thermal ALD of Pt on Pt(111) using Pt(acac)2 and H₂, doses: 10 Pa for 2 s then 100 Pa for 10 s, with 5 s purges, acac: acetylacetonate / a mean-field microkinetic model on optB88-vdW//rev-vdW-DF2 (worse than guessing on published processes) (remark: this model missed its lab check; the model has no sink for the precursor's carbon, so any that stays limits growth; unlimited, CVD-like growth from an endless supply of gas, with solid C favoured) / net Pt growth per cycle (400 °C) 3.6 atoms/nm²